Simulation summary

We ran HSE06@PBE on AlGa2InO6 (Cm) and found that its calculated band gap is 3.83 eV.

We ran PBE on AlP (R-3m) (in the GaP lattice) and found that its calculated band gap is 0.63 eV. Experimentally, unstrained AlP (phase not stated) has a band gap of 2.5 eV (rounded value).

When PtPb4 (Ccce) is calculated with rVV10, the calculated band gap is 0.00 eV. In the lab, PtPb4 (tetragonal, related to C16, P4/nbm) shows a band gap of 0 eV (a metal, no gap).

When CuAu-ordered Ga0.5Al0.5N (P-4m2) ((001) plane strained biaxially by +1%) is calculated with HSE06@PBE, the calculated band gap is 3.89 eV.

We ran SCAN on a two-dimensional crystal of Cl2Sn (in the PbCl2 lattice) and found that its calculated band gap is 2.55 eV.

We ran HSE06@PBE on W2Mo2S7Se (P3m1) (-0.5% biaxial strain in the (0001) plane) and found that its calculated band gap is 1.19 eV.

We ran GLLB-SC on BiNaO6Ti2 (R3) and found that its calculated band gap is 4.48 eV. Measurements on Na0.5Bi0.5TiO3 (alloy, R3c) find an optical gap of 3.03 eV (ceramic, direct-gap Tauc extrapolation, UV-visible Tauc plot).

When AlAs3B2 (Cmcm) is calculated with HSE06@PBE, the calculated band gap is 0.89 eV.

We ran r2SCAN on CuInO2 (R3m) (+1.5% uniaxial strain parallel to [11-20]) (remark: doubtful: the gap is so narrow that the bands may be crossed or inverted) and found that its calculated band gap is 0.13 eV.

We ran r2SCAN on GeHf2O8Ti (P2) (+0.75% uniaxial strain parallel to [001]) and found that its calculated band gap is 3.51 eV.

We ran LDA on LiNO3 (R-3c) (+1.5% uniaxial strain along [11-20]) and found that its calculated band gap is 2.97 eV.

When AlN (under uniaxial strain of +2.4% in the [0001] direction, other dimensions fixed) is calculated with GW (G₀W₀@PBE), the calculated band gap is 5.53 eV. In experiments on unstrained AlN (wurtzite, P63mc), the band gap is 6.2 eV (298 K).